DFT results

* Ir2NiCu5 (space group C2/m): DFT-PBEsol mean Ir-site bond distance (CN = 14) 2.690 Å